DFT results

compound & space group & method & magnitude of the longitudinal piezoelectric coefficient d$_{33}$ along c [pC/N] \\
\hline
tetragonal RbLiF$_{2}$ & I-42d & r²SCAN, for one domain at 0 K & 0.0 \\
hexagonal K$_{2}$O$_{2}$ & P-62m & r²SCAN, for one domain at 0 K & 0.0 \\
B4 MgS & - & r²SCAN, for one domain at 0 K & 12.6 \\
tetragonal Sr$_{4}$BiSbO & I4mm & r²SCAN, for one domain at 0 K & 22.4 \\